We ran r2SCAN+rVV10 on a loss peak (mostly the bend of OH bonded to Hf and Si) in the infrared difference spectrum (after less before, reacting groups only, field normal to the surface, 20 cm-1 line width) of the step O-HfCl3* + H2O2 → O-HfCl2(OOH)* + HCl (earlier: HfCl4 binds at O-H and loses Cl as HCl) on α-cristobalite SiO₂(101) with a single-silanol density of 4.9 nm⁻² (lateral cell size 1.6 nm²) (remark: not checked against measurements; the product may have lower forms) and found that its IR intensity loss per cell (equivalent single line of the same peak height) is 130 km/mol.